Calculated properties

formula & space group & system & method & remark & result \\
\hline
(001)-oriented TaNb$_2$Mn$_3$ surface & P4/mmm, tetragonal & outermost layer Mn, subsurface Nb, Mn and Ta and, on the other side, outermost layer Nb, subsurface Mn and Ta & r²SCAN & - & mean surface energy 3.57 J/m²; mean tensile surface stress averaged over directions 2.6 N/m \\
AgAuF4 & I4/mcm & Au vacancy & r2SCAN with HSE06 band edges & further charges may be stable & transition level above valence band (+1/0) 0.26 eV; transition level below conduction band (+1/0) 2.41 eV; transition level above valence band (0/-1) 1.42 eV; transition level below conduction band (0/-1) 1.25 eV; transition level above valence band (-1/-2) 2.05 eV; transition level below conduction band (-1/-2) 0.61 eV \\
β-GaSe & - & I atom occupying a Se lattice site & r2SCAN+rVV10 with HSE06 band edges & - & transition level above valence band (+1/0) 1.32 eV; transition level below conduction band (+1/0) 0.56 eV; transition level above valence band (0/-1) 1.33 eV; transition level below conduction band (0/-1) 0.54 eV \\
CuSi$_2$P$_3$ & Cc, monoclinic & native P interstitial, growth conditions giving the lowest defect formation energy & r2SCAN with HSE06 band edges & - & formation energy with Fermi level at valence band top (charge 0) 4.30 eV; formation energy with Fermi level at valence band top (charge -1) 4.35 eV \\
TlBrF$_2$ & C2/m, monoclinic & - & r2SCAN+rVV10 & - & layer electron affinity 5.55 eV; layer thickness between outermost nuclei 3.20 Å; layer spacing in the crystal 5.12 Å; shortest contact between layers 3.06 Å \\
Sr3Al2As4 & C2/c & (101) surface, ending in Al over As, from the bulk band edges & HSE & - & ionization potential 4.0 eV \\
gamma-InSe & R3m & Cl on Se's site, site 3a at 0 0 0.28 & r2SCAN+rVV10 with HSE06 band edges & - & transition level above valence band (+1/0) 1.13 eV; transition level below conduction band (+1/0) 0.02 eV; transition level above valence band (0/-1) 1.14 eV; transition level below conduction band (0/-1) 0.01 eV \\
Ac$_3$Si$_2$S$_8$I & C2/c, monoclinic & S monovacancy, Wyckoff position 8f (0.22, 0.43, 0.41) & r2SCAN+rVV10 with HSE06 band edges & further charges may be stable & zero phonon line (electron capture at charge +2) 2.29 eV; relaxation energy (electron capture at charge +2) 1.36 eV; mean phonon energy (electron capture at charge +2) 10 meV; lower bound on the Huang Rhys factor (electron capture at charge +2) 141.7; classical barrier to nonradiative capture (electron capture at charge +2) 0.16 eV; emission peak if radiative (electron capture at charge +2) 0.93 eV \\
triclinic C₁₀H₁₅CaNO₉P₂ & P1̄ & (010)-oriented surface, terminated by H over O, 3 H, H₂O₂, H, C₂H and CaC₄HO₄ & r2SCAN+rVV10 & - & outer atoms move out from slab middle (H) 0.07 Å \\
Sr$_2$GeO$_4$ & P2$_1$/c, monoclinic & O monovacancy, atomic position 4e: 0.33, 0.75, 0.31 & r2SCAN with HSE06 band edges & - & unpaired electrons (charge +2) 0.00; unpaired electrons (charge +1) 1; unpaired electrons (charge 0) 0.00 \\
Ba$_2$GeP$_2$ & P2$_1$/c, monoclinic & Ge monovacancy, growth conditions giving the lowest defect formation energy & r2SCAN+rVV10 with HSE06 band edges & - & formation energy with Fermi level in mid gap 1.05 eV \\
Ti3GeO8 & C222 & interstitial Ge & r2SCAN with HSE06 band edges & further charges may be stable & unpaired electrons (charge +4) 0.00; unpaired electrons (charge +3) 1; unpaired electrons (charge +2) 0.00 \\
V$_{0.5}$In$_{1.5}$O$_3$ & R$\bar{3}$c, rhombohedral & disordered solid solution & HSE & - & theoretical band gap 1.9 eV \\
Li5La5Si4N12 & P-4b2 & O on N's site, site 8i at 0.03 0.33 0.81 & r2SCAN with HSE06 band edges & further charges may be stable & transition level above valence band (+1/0) 3.48 eV; transition level below conduction band (+1/0) 0.06 eV \\
Ba2NF & R-3m & neutral N vacancy, N-rich & r²SCAN & - & defect formation energy 2.1 eV \\
Bi$_2$Mo$_3$O$_{12}$ & P2$_1$/c, monoclinic & O monovacancy, atomic position 4e: 0.3, 0.03, 0.91 & r2SCAN with HSE06 band edges & further charges may be stable & emission width at 300 K (hole capture at charge +1) 0.64 eV \\
(010)-oriented TiRu$_3$O$_8$ surface & Immm, orthorhombic & outermost layer O, subsurface O and TiRu$_3$O$_4$ & r²SCAN & - & work function 6.0 eV \\
(001)-oriented In$_2$O$_3$ surface & Pbca, orthorhombic & outermost layer O, subsurface In and O & r²SCAN & - & filled surface states above valence top 0.38 eV; tensile surface stress averaged over directions 0.5 N/m \\
Ti$_8$ON$_7$ & Fm$\bar{3}$m, cubic & dilute limit of Te doping & r²SCAN & it replaces O; with a chemical potential of -4.64 eV for the replaced atom & heat of solution from its element 7.01 eV \\
SrFe2As2 & I4/mmm & (101) surface, ending in As over Fe & r²SCAN & - & work function 4.6 eV \\
(110)-oriented BiF$_5$ surface & I4/m, tetragonal & outermost layer F, subsurface F and BiF, from the bulk band edges & r2SCAN+rVV10 & - & ionization potential 11.1 eV \\
(11$\bar{1}$)-oriented C$_{12}$H$_{16}$CaK$_2$N$_{12}$O$_{16}$ surface & C2/m, monoclinic & outermost layer H, subsurface O & r2SCAN+rVV10 & - & surface energy 0.2 J/m² \\
PuGa6 & P4/nbm & (100) surface, ending in half a plane of PuGa2 over 2 Ga & r²SCAN & - & moment within spheres of topmost atoms (Pu) 5.14 μB \\
cubic BAs & F-43m & interstitial H & HSE & - & net spin moment (charge +1) 0 μB; net spin moment (charge 0) 1 μB; net spin moment (charge -1) 0 μB \\
ErSF & P4/nmm & (100) surface, ending in ErSF over ErSF & r²SCAN & - & outer atoms move out from slab middle (Er) -0.07 Å; outer atoms move out from slab middle (S) 0.08 Å; outer atoms move out from slab middle (F) 0.90 Å \\
(001)-oriented Fe(SeO$_3$)F surface & P2$_1$/c, monoclinic & outermost layer O, subsurface Se, from the bulk band edges & r2SCAN+U & - & ionization potential 6.9 eV \\
(110)-oriented Ca$_4$BiPO surface & I4mm, tetragonal & outermost layer half a plane of Ca, subsurface Ca$_2$BiPO, from the bulk band edges & HSE & - & ionization potential 2.8 eV \\
Ba$_3$CrO$_6$ & Cmc2$_1$, orthorhombic & neutral O monovacancy, Wyckoff position 8b (0.16, 0.0, 0.26), in the O-rich limit & r²SCAN & - & defect formation energy 2.0 eV \\
CsNiF3 & R-3m & (10-11) surface, ending in CsF over Cs, from the bulk band edges & HSE & - & electron affinity 0.2 eV \\
(011)-oriented Sr$_8$Cu$_3$In$_4$N$_5$ surface & Immm, orthorhombic & outermost layer Sr, subsurface In & r²SCAN & - & work function 2.9 eV \\
orthorhombic MgSiN$_2$ & - & Mg monovacancy & HSE & further charges may be stable & transition level above valence band (-1/-2) 1.71 eV; transition level below conduction band (-1/-2) 3.82 eV \\
(210)-oriented TiV$_3$N$_4$ surface & Pm$\bar{3}$m, cubic & outermost layer TiVN$_2$, subsurface V$_2$N$_2$ & r²SCAN & - & work function 3.2 eV \\